| compound | symmetry | case | experiment | functional | result |
|---|---|---|---|---|---|
| Sb4Te3S3 | Pmc2_1, #26 | - | - | r2SCAN+rVV10 | G 14 GPa; modulus of elasticity in tension 36 GPa |
| Co2AlO4 | Imma, #74 | - | - | DFT (r2SCAN) | mass density 5.28 g cm⁻³; ΔE vs. competing phases 0 meV/atom; cohesive energy Ec 5.53 eV/atom |
| InGa7Sb8 | F-43m, #216 | - | - | HSE06+D3 | E_form -0.17 eV/atom |
| Mg4Se3S | R3m, #160 | - | - | r2SCAN+rVV10 | atomic volume 25.1 Å³ per atom |
| quadruple perovskite YCu3Cr4O12 | - | - | - | r2SCAN+U | G 124 GPa; modulus of elasticity in tension 316 GPa |
| Fe3CoB4 | Pm | - | - | DFT (r2SCAN) | G 159 GPa; modulus of elasticity in tension 391 GPa |
| Sr6Sb3O2 | I4/mmm | - | - | r2SCAN+rVV10 | degree of elongation of the equilibrium particle shape 1; equilibrium crystal shape (ECS) flatness 1.458; largest {hkl} Wulff area fraction 39 %; Wulff-averaged surface energy 0.61 J/m²; E_f of a 5 nm nanoparticle -1.714 eV/atom; sphericity (Wulff construction) 0.89 |
| Ag4MgZn7In4Te16 | I-4 | - | - | HSEsol | mass density 5.79 g cm⁻³; ΔE vs. competing phases 10 meV/atom |
| NaCuO | I4/mmm, #139 | - | - | DD-r2SCANH with spin-orbit coupling | calculated band gap Eg 3.33 eV |
| high-temperature clinoenstatite (MgSiO3) | C2/c, #15 | - | MgSiO3 (enstatite, Pbca): band gap 8.8 eV (300 K, normal-incidence specular reflectance) | hybrid DFT (HSE06) | calculated Eg^dir 6.78 eV |
| Zr3PdC | Cmcm, #63 | - | - | DFT (r2SCAN) | G 68 GPa; modulus of elasticity in tension 178 GPa |
| Pd16N | Im-3m, #229 | no spin | - | DFT (r2SCAN) | atomic volume 14.6 Å³ per atom |
| Zr5Ga3C | P6_3/mcm, #193 | (10-10) surface plane | - | DFT (r2SCAN) | E_vac − EF 4.74 eV |
| PdP4F12 | I-43m, #217 | (210) surface plane | - | r2SCAN+rVV10 | surface energy per unit area 0.11 J/m² |
| Sr24HfTi7O40 | I-4m2, #119 | - | - | r2SCANh | E_form -3.20 eV/atom |
| LuRhSn | P-62m, #189 | - | - | DFT (r2SCAN) | G 50 GPa; modulus of elasticity in tension 131 GPa |